Calculated properties

[HSE] PdCu2Te6 (P-31m, #162): calculated band gap with spin-orbit coupling = 0.00 eV
[r²SCAN] Cu4Er3Si4 (Immm, #71): elastic constant (C44) = 81.0 GPa, elastic constant (C55) = 84.9 GPa, elastic constant (C66) = 105 GPa